formula, space group, experimental value, functional, ρ [g/cc], mean nearest-neighbor separation [Å], cell parameter a [Å], c [Å], "⟨dNN⟩ (Si site, 12-fold coordination) [Å]"
Si1 Ti1, "P4/mmm, tetragonal", "Si1 Ti1 (orthorhombic, Pnma): density = 4.34 g/cm³ (printed as specific gravity)", r²SCAN, 4.402, 2.721, 2.737, 3.824, 2.726